low-density a-InGaZnO$_4$ model with ρ = 5.53 g·cm⁻³, Zn atom (bonded to 4 O; 2.81 Å from the defect) at interstitial H (charge +1; as a hydroxyl; nearest metals Zn at 2.3 Å, Ga at 2.5 Å, In at 2.6 Å, Zn at 2.8 Å and In at 2.9 Å) by LAK on r²SCAN geometries (remark: such values missed their lab check; a learned potential made the glass) → ⁶⁷Zn NMR quadrupolar coupling parameter C_Q -11.7 MHz